crystal & space group & functional & ionisation energy [eV] \\
\hline
(010)-oriented Se$_{2}$TeZn$_{3}$ surface & Cc & r²SCAN & 5.74 \\